Calculated properties

Q: What does r2SCAN+rVV10 give for the reaction C4H11OSi* + H2 → SiMe3(OMe) + H* at a full inhibitor layer of methoxytrimethylsilane (bound by SiMe3(OMe) → SiC4H11O* + ½ H2; 2.6 per nm²) on clean Mo(110) surface (1.54 nm² cell) (remark: this method missed its lab check on layers' densities and losses; a barrierless path may exist; a higher saddle may lie on the way; a lower path may exist; the adsorbed molecule has a nearly broken bond; the saddle covers only part of the step)?
A: The activation barrier from the adsorbed state is 0.57 eV.

Task: estimate the HSE06 on r2SCAN geometries result for an O atom (bonded to 1 In and 3 Zn; 2.78 Å from the defect) at interstitial H (charge -1; as a hydroxyl; nearest metals In at 2.6 Å, In at 2.6 Å, Zn at 2.7 Å, Zn at 2.8 Å and Zn at 3.0 Å) in In-Ga-Zn oxide (amorphous, 2:1:2 metal atomic ratio) (remark: such values missed their lab check; a learned potential made the glass; it may ionize in a larger cell; metals trap two of the electrons, and in HSE06 such forms are almost never as stable as charge +1; includes a lasting rearrangement of the glass).
Answer: ¹⁷O QCC (C_Q) 1.65 MHz

Q: What does HSE06 on r2SCAN geometries give for a Ga atom (bonded to 4 O; 3.64 Å from the defect) at an O vacancy holding two H (charge +2; as one H on metal and a hydroxyl; the missing O was bonded to 2 In and 2 Zn; nearest metals In at 1.9 Å, In at 2.1 Å, Zn at 2.4 Å, Zn at 3.1 Å and Ga at 3.6 Å) in low-density a-InGaZnO₄ model with ρ = 5.53 g·cm⁻³ (remark: such values missed their lab check; a learned potential made the glass)?
A: The ⁷¹Ga C_Q is -25.3 MHz.

Task: estimate the rev-vdW-DF2 with HSE06 band edges result for the point defect Agᵢ in β-Ga₂O₃ (with the pure elements as reservoirs) (remark: a lower state may be missing; not checked against measurements).
Answer: energy of defect formation with the Fermi level at the gap centre 3.56 eV and lowest-formation-energy charge state at midgap 1 e

Task: estimate the r2SCAN+rVV10 result for HBr on clean Pt(111) (coverage 0.94 per nm², reacted: split into Br (on Pt) and H (on Pt), 1 Br-H bond opened).
Answer: E_ads,nl (nonlocal dispersion part of the adsorption energy) -0.29 eV

Task: estimate the B2GP-PLYP-D3(BJ)//ωB97X-D3(BJ) result for gaseous CoMe(CO)4 (name: tetracarbonyl(methyl)cobalt) (remark: not checked against measurements; the double hybrid and the other functionals disagree; spin-contaminated).
Answer: ionization energy without geometry relaxation 9.65 eV, adiabatic IP 9.15 eV and AEA (anion rearranges) -0.50 eV

Q: What does transition-state theory on r2SCAN+rVV10 give for the reaction Si-O + H2O → Si-OH + H-O of one molecule with one Si-O bond in amorphous CaMgSi2O6 (at one 1.61 Å bond picked for a low transition state, with the attacked Si bonded to 4 O, and the leaving O to 1 Si and 3 Ca at angles of 94°, 105° and 136° to the bond) (remark: not checked against measurements; a learned potential made the glass; other bonds change too; may be several orders of magnitude too high; the search is unsure in glasses with a metal; the highest of 2 saddles; the attacked bond doesn't fully break; no tunnelling or back reaction)?
A: The log10 of the rate in s⁻¹, normalized per bond, at the equilibrium gas loading for 1 bar and 25 °C is -4.2.

Task: estimate the r2SCAN+rVV10 result for atomic O adsorbed on a free monolayer of MoS2, with one top S in 16 missing (coverage 0.72 per nm²) (remark: not checked against measurements).
Answer: E_ads (negative for stable adsorption) -7.15 eV and ΔE_ads relative to ½ O₂(g) -4.32 eV